Crystal; System; Method; Remark; Adsorption energy for molecular (undissociated) adsorption, negative if favorable [eV]
bare ruthenium(0001); (cyclopentadienyl)trimethoxohafnium adsorbed, A = 1.01 nm² per cell; RPBE//r2SCAN+rVV10; not checked against measurements; 0.37
methylated amorphous SiO2 (a model of SiOCH), with 2.8 Si-CH3 and 1.4 OH per nm²; "bis(cyclopentadienyl)ruthenium adsorbed on a full inhibitor layer of (dimethylamino)trimethylsilane (bound by SiMe3(NMe2) + H* → SiC3H9* + C2H7N; 0.7 per nm²), 1.45 nm² cell"; optB88-vdW//r2SCAN+rVV10; "not checked against measurements; one patch of a glass that a learned potential made; the slab may have a lower form"; -0.79
bare tungsten(110); "isopropoxodimethylaluminium adsorbed on a full inhibitor layer of butanethiol (bound by BuSH → C4H9* + S* + ½ H2; 2.7 per nm²), less one molecule per cell,, A = 1.48 nm² per cell"; optB88-vdW//r2SCAN+rVV10; not checked against measurements; -2.15
amorphous Si3N4 with 4.3 NH2 and 4.3 NH per nm²; B2H6 adsorbed, 1.16 nm² cell; rev-vdW-DF2//r2SCAN+rVV10; "not checked against measurements; one patch of a glass that a learned potential made; the slab has a lower form"; -0.37
bare (100) face of TiN; "MoO2Cl2 adsorbed on a full inhibitor layer of hexamethyldisilazane (bound by SiMe3(NHSiMe3) → Si2C6H18N* + ½ H2; 1.7 per nm²), A = 1.78 nm² per cell"; rev-vdW-DF2//r2SCAN+rVV10; "not checked against measurements; its electronic state is in doubt"; -3.02
bare Mo(110); "bis(tert-butylimido)bis(dimethylamido)molybdenum adsorbed on a full inhibitor layer of ethanol (bound by EtOH → C2H5O* + ½ H2; 5.9 per nm²), 1.54 nm² cell"; rev-vdW-DF2//r2SCAN+rVV10; not checked against measurements; -0.65
amorphous HfO2 with 6.7 OH/nm²; "tetrakis(ethylmethylamido)hafnium adsorbed on a full inhibitor layer of acetylacetone (enol) (bound by Hacac + OH* → C5H7O2* + H2O; 3.3 per nm²), less one molecule per cell,, A = 1.19 nm² per cell"; rev-vdW-DF2//r2SCAN+rVV10; "not checked against measurements; crowded by its periodic images; one patch of a glass that a learned potential made"; -0.80
amorphous Al2O3 with 7.2 OH per nm²; bis(cyclopentadienyl)dimethylhafnium adsorbed, 1.11 nm² cell; ωB97M-V//r2SCAN+rVV10; "not checked against measurements; includes a surface proton's move; one patch of a glass that a learned potential made; the slab has a lower form"; -1.10
wz-CoO(0001) with 5.7 bridging OH nm⁻², as a model of the native oxide on cobalt; butylphosphonic acid adsorbed, A = 1.40 nm² per cell; rev-vdW-DF2//r2SCAN+rVV10; "not checked against measurements; this method nearly closes the oxide's gap"; -1.75